Computed values

formula & case & theory & remark & σ_surf along the 6.69 Å cell vector (tension-positive convention) [N/m] & surface stress component perpendicular to the 6.69 Å axis (positive in tension) [N/m] & absolute off-diagonal component of the surface stress tensor, with one axis along the 6.69 Å cell edge [N/m] \\
\hline
unsupported 5-cation-layer HfO2 (-111) slab cleaved from the monoclinic P21/c phase & with 3 H2O taken up on each face per 44 Å² cell & r²SCAN+rVV10 & not checked against measurements & 1.14 & 1.16 & 0.01 \\